1. amorphous InGaZnO_x (In/Ga/Zn molar ratio 1/1/2), O atom (bonded to 1 Ga and 3 Zn; 3.00 Å from the defect) at an O vacancy with one H 3.1 Å away (charge -1; as H on metal; the missing O was bonded to 1 In, 1 Ga and 2 Zn; the metals nearest to the vacant site are In at 1.7 Å, In at 2.1 Å, Zn at 2.2 Å, Ga at 2.7 Å and Zn at 3.2 Å): r2SCAN (remark: not checked against measurements; a learned potential made the glass; metals trap two of the electrons, and in HSE06 such forms are almost never as stable as charge +1; includes a lasting rearrangement of the glass; without the cell's charged background, about 0.2 eV higher per unit of positive charge; with the core hole its sign may differ) initial-state O 1s binding-energy shift (relative to its element's mean in the defect-free film) 0.06 eV, initial-state O 1s binding-energy shift (relative to the same atom without the defect) 0.15 eV
2. AlGa3P4 (P-43m, No. 215), Be atom occupying a Ga lattice site, alloy with an ordered atomic arrangement: DD-RSH-CAM + a hydrogenic model with r2SCAN's band mass (remark: this method missed its lab check) transition level above valence band (0/-1) 0.08 eV, transition level below conduction band (0/-1) 2.30 eV
3. Cr atom inserted into amorphous InGaZnO4, average of the lowest-energy sites of the cells: DD-PBE0 on r2SCAN geometries (remark: not checked against measurements; a learned potential made the glass) transition level above valence band (+4/+3) 1.14 eV
4. tetragonal (P42/nmc) ZrO2 with Al on 6.25% of the cation sites and compensating vacancies on 1.56% of the O sites, with the dopants filling adjacent cation planes in turn, normal to the polar phase's b axis, stress-free, Zr30Al2O63 cell: HSE06 on r2SCAN+rVV10 geometries (remark: the same calculation in r2SCAN+rVV10 missed its lab check) energy relative to the polar Pca21 phase -11.8 meV per formula unit
5. otherwise Cl-covered Ge(001)-2×1, band of the Ge-Si stretch of SiH3 bonded to Ge (one mode per cell) at the reacting site after the step SiH4(g) → SiH3* + H* (at the two atoms of one dimer (bare Ge and bare Ge)), 2.6 nm² cell: r2SCAN+rVV10 (remark: the product may have lower forms) harmonic wavenumber 341 cm-1, harmonic wavenumber with D in place of H 330 cm-1
6. amorphous Ga-Zn-O with Ga:Zn = 2:1, Ga atom (bonded to 4 O; 3.52 Å from the defect) at an O vacancy holding two H (charge 0; as two H on metals; the missing O was bonded to 3 Ga; nearest metals Ga at 1.8 Å, Ga at 2.1 Å, Ga at 2.2 Å, Zn at 3.4 Å and Ga at 3.5 Å): r2SCAN (remark: such values missed their lab check; a learned potential made the glass) quadrupole coupling C_Q of ⁷¹Ga 29.5 MHz, field-gradient asymmetry η 0.38
7. bare wurtzite ZnO(10-10), surface O atom (bonded to H and 3 Zn; level with the adsorbate-free surface's top heavy atom) beside reacted acetic acid (split into C2H3O2 (on Zn) and H (on O)), coverage 0.75 per nm²: PBEsol ΔSCF on r2SCAN+rVV10 geometries (remark: other products may be lower) core-level O 1s binding energy (from the vacuum level of the adsorbate-free surface, calibrated to one measured line) 537.61 eV, core-level O 1s binding-energy shift (relative to the substrate's own line) 1.99 eV
8. gas-phase dissociation BCpMe2⁺ → BMe2 + Cp⁺: ωB97M-V//ωB97X-D3(BJ) (remark: not checked against measurements) dissociation energy at 0 K 4.02 eV
9. gaseous W(CO)5(SMe2)⁺, cation of: pentacarbonyl(dimethyl sulfide)tungsten: ωB97M-V//ωB97X-D3(BJ) ground-state spin multiplicity 2
10. GaAs (gallium arsenide), Ta atom occupying a Ga lattice site, q = +2, n_def = 1 × 10²⁰ cm⁻³, no scattering by free carriers: r2SCAN + T-matrix and Boltzmann transport (remark: this method missed its lab check on dopants that give free carriers; the defect's scattering is probably a little low) mean phonon-defect scattering rate from the force-constant change alone (0.5 THz) 0.056 ns⁻¹, mean phonon-defect scattering rate from the force-constant change alone (1 THz) 1.2 ns⁻¹, mean phonon-defect scattering rate from the force-constant change alone (1.5 THz) 9.8 ns⁻¹, mean phonon-defect scattering rate from the force-constant change alone (2 THz) 43 ns⁻¹, mean phonon-defect scattering rate from the force-constant change alone (3 THz) 47 ns⁻¹, mean phonon-defect scattering rate from the force-constant change alone (4 THz) 36 ns⁻¹
11. Si2CN4 (silicon carbodiimide nitride) (Aea2, No. 41), Pb atom occupying a C lattice site: HSE06 (remark: this charge state isn't settled) distance from the Pb atom to its nearest neighbour, N (charge +2) 2.21 Å, displacement of the Pb atom from the lattice site (charge +2) 2.09 Å
12. clean Cu(111), C atom (bonded to 2 H, N and C; one of 4 alike) of intact adsorbed Hf(NEtMe)4, adsorption density 0.67 nm⁻²: RPBE ΔSCF on r2SCAN+rVV10 geometries (remark: not checked against measurements) core-level C 1s binding-energy shift (relative to C bonded to 2 H, N and C in gaseous Hf(NEtMe)4, after adding the adsorbate-free surface's work function) -0.54 eV
13. monoclinic hafnium oxide, Ir atom occupying a Hf lattice site, charge +2, spin 3/2, about C1 symmetry, nucleus: Hf with 7 O at 2.03 to 2.23 Å, 3.21 Å from the atom with the most spin: PBEsol on HSE06 geometries (remark: the ground state is unsure) net spin on the atom (in its Voronoi cell) 0.003 electrons
14. amorphous InGaZnO_x (In/Ga/Zn molar ratio 4/2/3), O atom (neighbours In at 2.11 Å (which has 5 O), In at 2.11 Å (5 O), In at 2.12 Å (5 O); 2.59 Å from the defect) at an O vacancy (charge +2; the missing O was bonded to 4 In; nearest metals In at 2.3 Å, In at 2.5 Å, In at 2.6 Å, Zn at 3.2 Å and In at 3.4 Å): LAK ΔSCF on r2SCAN geometries (remark: not checked against measurements; a learned potential made the glass; without the cell's charged background, about 0.2 eV higher per unit of positive charge) core-level O 1s binding-energy shift (relative to its element's mean in the defect-free film) -0.21 eV
15. excess carbon atom in a-Ti42Si8N50, over-barrier hopping only, averaged over simulation cells: r2SCAN + harmonic transition-state theory (remark: not checked against measurements; the glass itself settled at a saddle, which makes this unsure; a most stable site has a host atom moved to another place, and a lower one may have been missed; for H in metallic glasses such barriers are mostly above the measured ones; a learned potential made the glass; may be off by several orders of magnitude) log10 of the diffusivity in m²/s (25 °C) -66.4, log10 of the diffusivity in m²/s (100 °C) -54.4, log10 of the diffusivity in m²/s (400 °C) -33.1
16. aqueous Si-Si bond oxidation reaction SiF3-SiH3 + H2SO5 (cluster model of silicon), 3 additional explicit water molecules, 1 M preassociated etchant, stepwise oxidation: r2SCAN-D4/SMD//B3LYP-D4 (remark: this method missed its lab check; the change with temperature is unreliable) log10 of the Eyring rate per bond in s⁻¹ (80 °C, 1 mol/L of preassociated etchant) 4.3, log10 of the Eyring rate per bond in s⁻¹ (130 °C, 1 mol/L of preassociated etchant) 4.2
17. amorphous SiO2 with 4.1 OH per nm², reaction O-H* + O-Al(OiPr)2* → (O)2Al(OiPr)* + iPrOH (later ligand exchange; following O-H* + Al(OiPr)3 → O-Al(OiPr)2* + iPrOH; the grafted Al is bonded to one O and one OH of the surface), 1.45 nm² cell: r2SCAN+rVV10 (remark: not checked against measurements; one patch of a glass that a learned potential made) reaction energy (to the separated products) 1.79 eV, reaction energy (to the separated products, at the best site found) 1.46 eV, reaction energy (to the adsorbed products, before desorption) -0.19 eV, desorption energy of the gaseous product 1.99 eV
18. Sn-doped m-ZrO2 (P21/c), 6.25 cat% Sn, polar-phase (111) in-plane lattice, ε∥ = 0%, this phase in its lowest-energy epitaxial orientation, single quasirandom Zr30Sn2O64 supercell: r2SCAN (remark: not checked against measurements; the monoclinic phase is strongly distorted) shortest edge of the pseudocubic cell 5.099 Å, middle edge of the pseudocubic cell 5.205 Å, longest edge of the pseudocubic cell 5.434 Å
19. O dangling bond (backed by one Si) with added H near the interface of amorphous SiO2 on monolayer MoS2, at a depth of 2.4 Å in amorphous SiO2 from interface 2: HISS (remark: one site in one model; a lower structure may be missing; the same calculation in HSE06 missed its lab check) passivation reaction energy (negative if exothermic) exchanging atoms with H2 molecules (Fermi level at mid-gap of monolayer MoS2) -2.90 eV
20. HfZrO4 (HZO) (Pc, No. 7), pair made of a C atom occupying an O lattice site and a C atom occupying an O lattice site, polar orthorhombic phase, Hf and Zr in alternate (001) planes, charge +1, spin 1/2, on the O site with 2 Hf and 2 Zr at a mean 2.19 Å and the O site with 2 Hf and 2 Zr at a mean 2.19 Å, about C1 symmetry, nucleus: Zr with 6 O at 1.97 to 2.43 Å and 2 C at 2.28 to 2.32 Å, 2.28 Å from the atom with the most spin: DD-PBE0 on HSE06 geometries (remark: hardly checked against measurements for such a metal; this charge is never the stable one; much of the isotropic part may be the PAW potential's error; the isotropic part is numerically unsure by about 3 MHz; the orbital term is left out, and may be large; the isotropic part lacks core polarization) isotropic ⁹¹Zr hyperfine coupling a 26.1 MHz
21. rupture of the Si–N linkage of SiF3–NHSi(NH2)3 (a molecular model of silicon nitride) on reaction with the F⁻ ion in water, associative attack at 1 molar etchant, with 3 more water molecules included explicitly: PBE0-D3(BJ)/SMD//B3LYP-D4 (remark: this method missed its lab check) Gibbs energy of the third intermediate relative to the separated reactants (adduct, 25 °C) 7.1 kJ/mol, Gibbs energy of the fourth transition state relative to the separated reactants (H transfer, 25 °C) 15.6 kJ/mol, Gibbs energy of the fourth intermediate relative to the separated reactants (adduct, 25 °C) -43.4 kJ/mol, Gibbs energy of the fifth transition state relative to the separated reactants (Si-N breaks, 25 °C) -18.6 kJ/mol, Gibbs energy of the product complex relative to the separated reactants (25 °C) -47.2 kJ/mol
22. N vacancy near the interface of SiO2 on Si3N4 (model 2), at a depth of 0.0 Å in amorphous Si3N4 from interface 1: HISS (remark: one site in one model; its rebonding leaves an atom further out short of a bond; the same calculation in HSE06 missed its lab check) transition level above valence band of amorphous Si3N4 (+1/0) 1.97 eV
23. zinc-blende SiGe, Mn interstitial, an ordered alloy, charge 0, spin 3/2, about C3v symmetry, nucleus: Si with 4 Ge at 2.40 Å, 9.91 Å from the atom with the most spin, mean of 3 alike: DD-PBE0 on HSE06 geometries (remark: the ground state is unsure) net spin on the atom (in its Voronoi cell) -0.001 electrons
24. bare W(110), C atom (bonded to 3 H and Ga, and to W of the surface; one of 2 alike) of intact adsorbed GaMe3, coverage 0.88 per nm²: r2SCAN ΔSCF on r2SCAN+rVV10 geometries (remark: its lab check passed, but had no case like this; at best metastable, as a reacted form is lower) core-level C 1s binding energy (from the Fermi level, calibrated to one measured line) 283.35 eV
25. bare m-ZrO2(-111) surface, surface Zr atom (bonded to 6 O, and to I of the adsorbate; 1.4 Å below the adsorbate-free surface's top heavy atom; one of 4 alike) beside reacted TiI4 (split into I3Ti (on O and Zr) and I (on Zr)), adsorption density 0.75 nm⁻²: r2SCAN+rVV10 (remark: other products may be lower) shortest bond length Zr-O 2.02 Å, longest bond length Zr-O 2.24 Å, bond length Zr-I (to the adsorbate) 3.19 Å
26. polar Pca2₁ HfO2 containing Ca on 6.25% of cation sites together with compensating O-site vacancies on 3.12% of O sites, biaxially strained (+2%) (111) film, single Hf30Ca2O62 SQS, coherent polarization reversal by exchange of the polar and nonpolar spacer layers: r2SCAN+rVV10 volume per cation site (at the transition state) 33.93 Å³, theoretical band gap (at the transition state) 4.37 eV
27. oxidation of the Si-H bond of SiF3-H by H2O2 in aqueous HCl, 3 additional explicit water molecules, 1 M preassociated etchant, stepwise oxidation: LC-ωPBE-D3(BJ)/SMD//B3LYP-D4 (remark: this method missed its lab check) Gibbs energy of the reactant complex relative to the separated reactants (25 °C) 29.4 kJ/mol, Gibbs energy of the intermediate relative to the separated reactants (adduct, 25 °C) 45.0 kJ/mol, Gibbs energy of the second transition state relative to the separated reactants (Si-O forms, H-O forms, Si-H breaks, O-O breaks and H transfer, 25 °C) 111.5 kJ/mol, Gibbs energy of the product complex relative to the separated reactants (25 °C) -435.3 kJ/mol
28. NH3(ads) on Ir(211) with an initial EtCp coverage of 1.6 per nm², supercell area of 1.82 nm²: optB88-vdW//rev-vdW-DF2 (remark: the same calculation in rev-vdW-DF2 missed its lab check on clean surfaces) adsorption energy (negative if bound) -1.12 eV
29. corundum-type gallium oxide, Mn interstitial: HSE06 distance from the Mn atom to its nearest neighbour, O (charge +4) 1.87 Å, distance from the Mn atom to its nearest neighbour, O (charge +3) 1.90 Å, distance from the Mn atom to its nearest neighbour, O (charge +2) 2.07 Å, distance from the Mn atom to its nearest neighbour, O (charge +1) 2.05 Å
30. wurtzite AlN (P63mc), interstitial Cr, charge +3, 3 unpaired electrons, no free-carrier scattering, 1e20 defects/cm³: HSE06 (partly with r2SCAN force constants) + T-matrix and Boltzmann transport (remark: the same calculation in r2SCAN missed its lab check on dopants that give free carriers; the defect's scattering is probably a little low; leaves out scattering by the defect's spin or reorientation) mean phonon-defect scattering rate from the force-constant change alone (2 THz) 0.49 ns⁻¹, mean phonon-defect scattering rate from the force-constant change alone (3 THz) 3.4 ns⁻¹, mean phonon-defect scattering rate from the force-constant change alone (4 THz) 21 ns⁻¹, mean phonon-defect scattering rate from the force-constant change alone (6 THz) 100 ns⁻¹, mean phonon-defect scattering rate from the force-constant change alone (8 THz) 160 ns⁻¹, mean phonon-defect scattering rate from the force-constant change alone (12 THz) 240 ns⁻¹
31. clean Re(0001), ordered monolayer of the thiol C18H38S (R-SH → RS* + ½ H2, R = octadecyl), coverage 4.36 molecules nm⁻², 2 per surface cell: optB88-vdW on rev-vdW-DF2 geometries (remark: this kind of calculation missed its lab check; such changes were mostly too negative; noisy by about 0.05 eV) change in work function on coating -1.77 eV
32. ceria (CeO2) (Fm-3m, No. 225), Mn atom occupying a Ce lattice site: r2SCAN with HSE06 band edges (remark: a further charge may be stable; this method missed its lab check) highest stable charge 3 e, lowest stable charge -1 e